Simulation summary

Compound & Symmetry & Case & Theory & Result \\
\hline
Hf3SnO8 & I-42m & +3.6% biaxial strain in the (001) plane & r²SCAN+D3(BJ)-ATM & volume 12 Å3/atom \\
BiRbS$_2$ & R3m, No. 160 & - & DFT (r2SCAN) & min. optical phonon freq. at Γ (imag. as negative) 44.85 1/cm; mean κ$_{lat}$ (T = 300 K) 1.374 W/m-K; lattice thermal conductivity perpendicular to the c axis at 300 K 1.594 W/m-K; phonon thermal conductivity along the c-axis at 300 K 0.932 W/m-K; average lattice thermal conductivity of the isotopically pure crystal at 300 K 1.375 W/m-K \\